DFT results

Task: estimate the GGA-PBEsol result for a neutral vacancy on the indium sublattice (VIn) in Heusler ZrAu2In [Fm-3m] (32-atom cell, from the pure elements).
Answer: ΔEf 0.9 eV

Q: What does r²SCAN give for a neutral Ti vacancy (site 1 of 6) in Ti6Cr2C3N5 [P1] (32-atom cell, from the pure elements)?
A: The ΔEf is 5.6 eV.